neptunium (space group No. 229) / hybrid DFT (HSE06) / density of states within about 0.2 eV of the Fermi level 2.280 states/eV per atom / mean Fermi velocity 4.215 10⁵ m/s / energy relative to the Pnma structure 830.6 meV/atom
InNi$_{2}$Cu (space group No. 119) / DFT (r2SCAN) / density 9.450 g/cm³ / mean distance to the nearest neighbour 2.628 Å / lattice constant a 3.765 Å / lattice constant c 7.332 Å / mean distance from the Cu site to its 12 nearest neighbours 2.639 Å
hafnium dioxide (space group No. 62) / hybrid DFT (HSE06) / calculated band gap 6.1 eV [lab value: HfO2 (phase not stated): band gap = 5.9 eV]
Sn$_{2}$TiS$_{4}$Se$_{2}$ (space group No. 8) / HSE06+D3 / volume 24 Å³/atom